With r2SCAN, we obtain for amorphous Ru70Ta30 with one Ru atom replaced by Mo (unweighted average over sites) (remark: not checked against measurements; a learned potential made the glass; some hops differ from the host atom's; sites were chosen for an easy hop of the host's atom) an impurity–vacancy binding energy with a neighboring V_Ru (positive values mean attraction) of 0.15 eV. With RPBE on r²SCAN geometries, we obtain for amorphous Ru46W28N26 with one Ru atom replaced by Rh (unweighted average over sites) (remark: not checked against measurements; a learned potential made the glass; only 2 sites gave a value; sites were chosen for an easy hop of the host's atom) an impurity–vacancy binding energy with a neighboring V_Ru (positive values mean attraction) of 0.11 eV. With RPBE on r²SCAN geometries, we obtain for amorphous Ru72B28 with one Ru atom replaced by W (unweighted average over sites) (remark: not checked against measurements; a learned potential made the glass; sites were chosen for an easy hop of the host's atom) an impurity–vacancy binding energy with a neighboring V_Ru (positive values mean attraction) of 0.03 eV.